First-principles data

## Li₂Tl₂GeTe₄ in Ibam, orthorhombic
r²SCAN+rVV10 results
formation energy from the elements: -0.53 eV per atom